Calculated properties

| Formula | Case | Functional | Reaction enthalpy at 298 K [eV] |
|---|---|---|---|
| deposition of solid Mo from MoO2F2 vapor and 3/2 equiv of gaseous HCHO with 3/2 CO2, 1/2 H2O and 2 HF as gas-phase byproducts | - | CCSD(T) with measured sublimation enthalpies | -1.45 |
| reaction Ru(cod)(CO)3(g) + 2 CH3CH2OH(g) → Ru(s) + 2 CH3CHO(g) + 4 C2H4(g) + 3 CO(g) | cod: 1,5-cyclooctadiene | CCSD(T) with measured sublimation enthalpies | 4.09 |